Calculations on an O vacancy near the interface of monoclinic HfO2(001) on amorphous SiO2 (0.8 Å into the monoclinic HfO2 from interface 2) with HSE06 (remark: one site in one model; this method missed its lab check) yield a (+1/0) charge transition level above the VBM of monoclinic HfO2 of 4.20 eV and a (0/-1) charge transition level above the VBM of monoclinic HfO2 of 5.42 eV.